Simulation summary

r2SCAN+rVV10 run on amorphous Si4O5N2, reaction Si-N + HCl → Si-Cl + H-N of one molecule with one Si-N bond, at one 1.84 Å bond picked for a low product, with the attacked Si bonded to 3 O and 1 N, and the leaving N to 3 Si at angles of 110° and 142° to the bond, in the product (remark: a learned potential made the glass) finished: Bader charge of the attacked Si = 3.19 e, Bader charge of the leaving N = -1.98 e, Bader charge of the molecule's Cl = -0.77 e, Bader charge of the transferred H = 0.44 e
r2SCAN+rVV10 run on MgSiO3 (amorphous), reaction Si-O + HBr → Si-Br + H-O of one molecule with one Si-O bond, in the product, for one typical 1.61 Å Si–O bond, with the attacked Si bonded to 4 O and the leaving O to 1 Si and 2 Mg at 112° and 125° to the bond (remark: a learned potential made the glass; other bonds change too; the molecule splits at another bond first) finished: Bader charge of the attacked Si = 3.13 e, Bader charge of the leaving O = -1.44 e, Bader charge of the molecule's Br = -0.76 e, Bader charge of the transferred H = 0.61 e